DFT results

| Formula | Space group | System | Theory | Remark | Result |
|---|---|---|---|---|---|
| parallel-stacked bilayer BN sliding from the Ab Bc to the Ab Ca configuration | - | sites labeled bottom to top, uppercase for anions and lowercase for cations | optB86b-vdW | not checked against measurements; this method probably binds layers somewhat too strongly | interlayer binding energy per unit area 24.11 meV Å⁻²; sliding activation barrier Ea 4.41 meV per unit cell; sliding barrier per area ΔE/A 0.808 meV Å⁻² |
| Zn2SnO4 | P4122 | Li on Zn's site, on the 4a site with 6 O neighbours at a mean 2.12 Å | DFT (r2SCAN) | - | QTAIM charge of the Li atom with the defect in the +1 charge state 0.90 e; QTAIM charge of the Li atom with the defect in the -1 charge state 0.90 e |
| diffusion of the Al self-interstitial along the coincidence interface of NiAl(110) with Ta-terminated WC-type TaN(0001) | - | near-coincidence 13:20 cell, rotated through 16.1°, TaN layer under 1.5% and -0.6% in-plane strain | RPBE | the same calculation in r2SCAN missed its lab check; an idealized interface; the defect's lowest form includes an antisite, and might come apart | segregation energy referenced to the identical defect in bulk NiAl (negative values favor segregation) -3.33 eV |
| orthorhombic antimony triselenide | - | Bi incorporated on the Se sublattice (Bi(Se)), Wyckoff position 4c, coordinated by 3 Sb at an average distance of 2.87 Å | r2SCAN+rVV10 with HSE06 band edges | spin-orbit coupling matters here, and is left out; a lower state may be missing; this method missed its lab check | charge-state transition level (+1/−1) referenced to the VBM 0.82 eV; charge-state transition level (+1/−1) under the CBM 0.59 eV |
| wurtzite aluminum nitride | - | interstitial H atom complexed with C incorporated on the N sublattice (Hᵢ–C(N)), charge +1, Cs symmetry, local vibrational mode: the highest of 2, mainly a stretch of C-H | PBEsol at r2SCAN's lattice | - | wave number within the harmonic approximation 2826 1/cm |
| amorphous In-Ga-Zn oxide (In:Ga:Zn = 3:2:1) | - | In atom (bonded to 5 O; 2.93 Å from the defect) at interstitial H (charge -1; as a hydroxyl; nearest metals Ga at 2.5 Å, In at 2.7 Å, In at 2.9 Å, In at 2.9 Å and In at 3.0 Å) | DFT (r2SCAN) | such values missed their lab check, which had only other elements; a learned potential made the glass; it may ionize in a larger cell; metals trap two of the electrons, and in HSE06 such forms are almost never as stable as charge +1; includes a lasting rearrangement of the glass | C_Q (e²qQ/h) of ¹¹⁵In -62 MHz; quadrupole asymmetry parameter η 0.23 |
| tetragonal rutile stannic oxide | - | Au incorporated on the Sn sublattice (Au(Sn)), charge -1, spin 1, about D2h symmetry, nucleus: O with 2 Sn at 2.02 Å and 1 Au at 2.13 Å, 2.13 Å from the atom with the most spin, mean of 2 alike | r2SCAN on HSE06 geometries | the ground state is unsure; in a test radical the isotropic part was over 25% off the all-electron value | isotropic hyperfine parameter a for ¹⁷O -62.7 MHz; A_dip(¹⁷O) (A∥ = A_iso + 2A_dip) -10.3 MHz |
| rutile (titania) | - | F incorporated on the O sublattice complexed with F incorporated on the O sublattice (F(O)–F(O)), charge 0, spin 1, about C2 symmetry, nucleus: Ti with 6 O at 2.00 to 2.03 Å, with the most spin, mean of 2 alike | hybrid DFT (HSE06) | hardly checked against measurements for such a metal; the orbital term is left out, and may be large | ⁴⁷Ti anisotropic hyperfine coupling b (A∥ = a + 2b) 6.61 MHz |
| MgO | Fm-3m | B on Mg's site next to Na on Mg's site, charge -1, spin 1/2, about Cs symmetry, nucleus: Mg with 6 O at 2.05 to 2.13 Å and 1 B at 2.53 Å, 2.53 Å from the atom with the most spin, mean of 2 alike | DD-PBE0 on HSE06 geometries | the isotropic part lacks core polarization | ²⁵Mg isotropic hyperfine coupling constant -3.59 MHz; axial component b of the ²⁵Mg hyperfine tensor (A∥ = A_iso + 2b) -0.14 MHz |
| single C atom inserted into amorphous Ru₇₂B₂₈ | - | mean across simulation boxes, uncorrected for zero-point motion | PBEsol on rescaled r2SCAN geometries | not checked against measurements; a site's energy may be too low, if the glass itself settled; a most stable site has a host atom moved to another place, and a lower one may have been missed; for H in metallic glasses such barriers are mostly above the measured ones; a learned potential made the glass | activation energy for diffusion 1.75 eV |
| single Ge adatom on monolayer MoTe₂ | - | - | transition-state theory on r2SCAN+rVV10 | this method missed its lab check on barriers; functionals disagree on its spin; only a scale, as the barrier is under 3 kT | single-path hopping rate in the most favourable direction at 250 °C 1.6e+10 s⁻¹; single-path hopping rate in the most favourable direction at 400 °C 3.2e+10 s⁻¹ |
| Ge3≡Ge• dangling bond near the GeO₂/Ge(110) interface | - | 0.9 Å into the Ge from interface 1, total charge 0, reaction: Ge• + H2 → Ge-H + H | LC-ωPBE | one path at one site in one model; the released atom ends up bonded, not free; may include a change elsewhere in the stack; not checked against measurements | initial-state energy relative to the isolated neutral dangling bond and gas-phase H₂ 0.09 eV; TS energy referenced to the separated reactants, neutral dangling bond and gas-phase H₂ 1.50 eV; EFS relative to neutral DB + H₂(g) -0.04 eV |
| H* on Al-terminated Al₃Ti(110) with Ti preadsorbed at a coverage of 17.9 nm⁻² | - | 1.4 nm² of surface per periodic cell | rev-vdW-DF2 | this method missed its lab check on clean surfaces; the surface itself rearranges; the program warned about an electronic state | E_form (ref. H₂(g)) -1.21 eV; shift in adsorption energy vs. the clean surface (positive if weaker) -1.06 eV |
| amorphous Ga-Zn oxide (Ga:Zn = 1:2) | - | Zn atom (bonded to 4 O; 2.74 Å from the defect) at interstitial H (charge -1; as H on metal; nearest metals Zn at 1.6 Å, Zn at 2.0 Å, Zn at 2.7 Å, Zn at 2.9 Å and Zn at 3.0 Å) | DFT (r2SCAN) | not checked against measurements; a learned potential made the glass; usually not the lowest form at this charge; includes a lasting rearrangement of the glass; without the cell's charged background, about 0.2 eV higher per unit of positive charge; with the core hole its sign may differ | Zn 1s binding energy shift in the initial-state approximation, relative to the Zn mean in the pristine film 0.20 eV; initial-state Zn 1s core-level binding energy shift relative to the same atom in the defect-free structure 0.28 eV |
| amorphous In-Ga-Zn oxide (In:Ga:Zn = 5:1:3) | - | O atom (neighbours Zn at 1.98 Å (which has 4 O), In at 2.19 Å (5 O), In at 2.30 Å (4 O), In at 2.34 Å (6 O); 3.65 Å from the defect) at an O vacancy (charge 0; the missing O was bonded to 2 In and 2 Zn; nearest metals Zn at 1.5 Å, In at 1.9 Å, In at 2.0 Å, Zn at 2.9 Å and Zn at 3.5 Å), 1 eV broadening, energy scale calibrated to ZnO's measured peak | LAK with a full core hole on r2SCAN geometries | such values missed their lab check; a learned potential made the glass; the structure isn't a minimum in HSE06 | oxygen K-edge photoabsorption onset (defined by σ reaching 0.25 Mb) 531.09 eV; E_centroid (O K-edge XAS, 528–548 eV) 537.96 eV; oxygen K-edge absorption peak energy (1st of 3 peaks) 532.5 eV; O K-edge photoabsorption peak location (no. 2 of 3) 536.7 eV; energy of the 3rd of 3 peaks in the O K-edge XAS spectrum 543.4 eV |
| amorphous Al₂O₃ film with TiN(001) top and bottom electrodes | - | interstitial O (1.9 Å into the amorphous Al2O3 from the electrode's outer plane; nearest its centre are O at 0.0 Å, Al at 1.9 Å and Al at 1.9 Å) in a stack | PBEsol on r2SCAN geometries | atoms' shifts narrowly missed their lab check; one small model of the interface; the stack has a lower, rebuilt form; includes a wider rearrangement of the stack | initial-state contribution to the defect-induced O 1s binding-energy shift of an atom 2.7 Å from the defect's center -0.38 eV; initial-state contribution to the defect-induced Al 2p binding-energy shift of an atom 2.8 Å from the defect's center -0.29 eV; initial-state contribution to the defect-induced O 1s binding-energy shift of an atom 2.9 Å from the defect's center -0.41 eV; initial-state contribution to the defect-induced Al 2p binding-energy shift of an atom 2.9 Å from the defect's center -0.55 eV; initial-state N 1s core-level shift (CLS) in binding energy due to the defect for a single atom at 3.0 Å from its centre (lower in value of 2 inequivalent sites there) -0.07 eV; initial-state contribution to the defect-induced N 1s binding-energy shift ΔEB of an individual atom 3.0 Å from the defect center (algebraically higher of 2 distinct shifts at that distance) 0.00 eV |